Calculated properties

compound & symmetry & theory & result \\
\hline
KRbS & No. 62 & r2SCAN+rVV10 & net magnetic moment 0.00 μB per atom \\
TaVTc2 & Fm-3m & r2SCAN & density 11.98 g/cm³; energy above competing phases 49 meV/atom; cohesive energy 6.75 eV/atom; states at Fermi level 0.31 per eV per atom \\